r²SCAN on HSE06 geometries predicts that Os_Hf in m-HfO₂ (+1 charge state, S = 3/2, symmetry close to C1) has a net spin on all the Hf atoms of 0.06 electrons, a net spin on all the O atoms of 0.90 electrons and a net spin on all the Os atoms of 2.04 electrons.